Calculated properties

crystal & symmetry & system & method & lattice parameter along the a axis [angstrom] & unit-cell parameter b [angstrom] & lattice parameter c [angstrom] & average nearest-neighbor distance at the 4-coordinate dopant site [angstrom] & change in average atomic volume [%] \\
\hline
Rb2Cu2TiTe4 & C222, No. 21 & Zn incorporated on the Cu sublattice (site 2 of 2), 1 of 8 replaced & r²SCAN & 6.123 & 14.78 & 6.236 & 2.658 & 1.203 \\